{"formula": "tetragonal LaAg2GeSb", "sg": "P4/nmm", "xc": "r2SCAN", "density [g/cm³]": 7.822, "mean distance to the nearest neighbour [Å]": 2.841, "lattice constant a [Å]": 4.520, "lattice constant c [Å]": 11.41, "mean distance from the Ag site to its first shell of neighbours [Å]": 2.719}
{"formula": "monoclinic YLuH2O2S2", "sg": "Pm", "xc": "MACE-MPA-0 (machine-learned potential)", "volume [Å³/atom]": 15}
{"formula": "hexagonal LaPd3Ni2", "sg": "P6/mmm", "xc": "MACE-MPA-0 (machine-learned potential)", "lowest optical phonon at the zone centre (negative if imaginary) [cm⁻¹]": 36.85}
{"formula": "CsSbTe2", "sg": "R3m", "xc": "r2SCAN", "computed band gap [eV]": 0.9}
{"formula": "trigonal TiTa3Si2C6", "sg": "P3m1", "xc": "HSE06", "remark": "doubtful: it includes the strain energy of another functional's geometry", "formation energy [eV/atom]": -0.1}
{"formula": "tetragonal Cs5AuO2Se", "sg": "P4/mmm", "xc": "GW (G₀W₀@HSE06)", "computed smallest direct gap [eV]": 2.559}
{"formula": "PdAgZnTl", "sg": "F-43m", "xc": "r2SCAN", "elastic constant C44 [GPa]": 11.28, "Poisson's ratio (Hill average)": 0.477}
{"formula": "trigonal Ge3TeSSe4", "sg": "P3m1", "xc": "LDA", "formation energy [eV/atom]": -0.1}